Simulation summary

BiCuOI2 (P4/nmm) | rev-vdW-DF2 | net spin moment 0.00 Bohr magnetons per atom
YRh2Zn3 (Cmm2), spin polarisation off | DFT (r2SCAN) | enthalpy of formation -0.57 eV/atom